Ga<sub>3</sub>Al<sub>4</sub>As<sub>2</sub>Sb<sub>5</sub> in P1, #1, point defect Ge<sub>Al</sub> (site 3 of 4), 1 of 8 replaced by SCAN+rVV10 (remark: doubtful: it includes the strain energy of another functional's geometry) → substitution energy E<sub>sub</sub> 1.34 eV
NiAgCu<sub>2</sub>Al<sub>6</sub> in P3m1, #156, point defect Fe<sub>Ni</sub>, 1 of 4 replaced by BEEF-vdW (remark: doubtful: it includes the strain energy of another functional's geometry) → substitution energy E<sub>sub</sub> 0.08 eV
wolframite-type ScTaO<sub>4</sub> in P2/c, #13, point defect Se<sub>Ta</sub>, 1 of 4 replaced by MACE-MPA-0 (machine-learned potential) → substitution energy E<sub>sub</sub> 9.02 eV
C-type La<sub>2</sub>O<sub>3</sub>, point defect Sr<sub>La</sub> (site 1 of 2), 1 of 16 replaced by MACE-MPA-0 (machine-learned potential) → substitution energy E<sub>sub</sub> 2.71 eV
MgGeP<sub>2</sub> in I-42d, #122, point defect Ni<sub>Ge</sub>, 1 of 8 replaced by r2SCAN meta-GGA → substitution energy E<sub>sub</sub> 1.73 eV
TiMoAlN in P6<sub>3</sub>mc, #186, substitutional vanadium on the Mo site, 1 of 8 replaced by GGA-PBEsol → substitution energy E<sub>sub</sub> -1.20 eV
TiTa2W3 in P4/mmm, Mo substituting for Ta, 1 in 8 by r2SCAN meta-GGA → substitution energy E<sub>sub</sub> -0.11 eV
AgGa<sub>6</sub>Sn in P4/mmm, #123, point defect Mg<sub>Ag</sub>, 1 of 4 replaced by vdW-DF-cx (remark: doubtful: it includes the strain energy of another functional's geometry) → substitution energy E<sub>sub</sub> -0.48 eV
LaBiAl<sub>2</sub>O<sub>6</sub> in R32, #155, point defect Pb<sub>Bi</sub>, 1 of 4 replaced by r2SCAN meta-GGA → substitution energy E<sub>sub</sub> 1.03 eV
Ga6N3P2As in C222, Si substituting for P, 1 in 4 by DFT-LDA (remark: doubtful: it includes the strain energy of another functional's geometry) → substitution energy E<sub>sub</sub> 2.11 eV
Pb<sub>7</sub>HgTe<sub>8</sub> in Pmmm, #47, point defect Sb<sub>Te</sub> (site 1 of 5), 1 of 16 replaced by HSE06 hybrid DFT (remark: doubtful: it includes the strain energy of another functional's geometry) → substitution energy E<sub>sub</sub> 1.55 eV
Fe<sub>3</sub>ZnC in Pm-3m, #221, point defect Ga<sub>Zn</sub>, 1 of 8 replaced by GGA-PBEsol → substitution energy E<sub>sub</sub> -0.62 eV
scheelite-type ZrGeO<sub>4</sub>, point defect Re<sub>Ge</sub>, 1 of 8 replaced by SevenNet-l3i5 (machine-learned potential) → substitution energy E<sub>sub</sub> 1.91 eV
CdI2-type SiS<sub>2</sub>, point defect Au<sub>Si</sub>, 1 of 9 replaced by DFT-LDA → substitution energy E<sub>sub</sub> 2.55 eV
TaWMo<sub>2</sub>C<sub>4</sub> in P3m1, #156, point defect N<sub>C</sub> (next to 3 Ta and 3 W), 1 of 16 replaced by r2SCAN+rVV10 → substitution energy E<sub>sub</sub> -1.96 eV
Hg<sub>3</sub>Zn<sub>2</sub>Se<sub>5</sub> in Cm, #8, point defect Li<sub>Hg</sub> (site 2 of 3), 1 of 9 replaced by DFT-LDA (remark: doubtful: it includes the strain energy of another functional's geometry) → substitution energy E<sub>sub</sub> -1.19 eV